We ran r²SCAN on Ac3 Be4 O10 Y1 in P1 and found that its net spin moment is 0.00 μB per atom.